PrVO3 (space group Pnma) / DFT (r2SCAN) (remark: 4f moments left out) / magnetization allowing for noncollinear spins 0.00 T / net magnetization per magnetic atom after relaxation of the spin directions 0.00 Bohr magnetons
MnTiO3 (space group Pnma) / DFT (r2SCAN) / magnetization allowing for noncollinear spins 0.00 T / net magnetization per magnetic atom after relaxation of the spin directions 0.00 Bohr magnetons
rhombohedral CaO2V (space group R-3m, rhombohedral) / r2SCAN+U / magnetization allowing for noncollinear spins 0.00 T / energy of the FM state above the lowest magnetic order (collinear or noncollinear) 136 meV per magnetic atom
hexagonal FeInO3 (space group P63/mmc, hexagonal) / r2SCAN+U / magnetization allowing for noncollinear spins 0.00 T / energy of the FM state above the lowest magnetic order (collinear or noncollinear) 202 meV per magnetic atom